Computed values

Within r²SCAN, Pt2PdNiGe4 (Pm, no. 6) is found to have a calculated Eg of 0.00 eV.
TaZrW2 (P2/m, no. 10) (in the unit cell of TaNbW2) was studied in r²SCAN+SOC, where its calculated Eg equals 0.00 eV.
Pd3AuSn2 (P-3m1, no. 164) (ε_[1-100] = -1%, uniaxial) was studied in PBE, where its calculated Eg equals 0.00 eV.
In2AlP2As (P3m1, no. 156) (in the unit cell of In2AlP2Sb) was studied in PBEsol, where its calculated Eg equals 0.00 eV.
Within PBEsol, GeTiO4 (P63, no. 173) is found to have a calculated Eg of 4.31 eV.
RbCa2AsSe (I-4m2, no. 119) was studied in r²SCAN0, where its calculated Eg equals 1.80 eV.
yttrium niobate (P2/c, no. 13) ((010)-plane biaxial strain: +2%) was studied in RPBE, where its calculated Eg equals 3.25 eV. As measured, unstrained YNbO4 (C2/c) has a band gap of 4.1 eV.
Within AM05, PbCdSeTe (R3m, no. 160) (ε_[0001] = +0.8%, uniaxial) (remark: doubtful: the gap is so narrow that the bands may be crossed or inverted) is found to have a calculated Eg of 0.02 eV.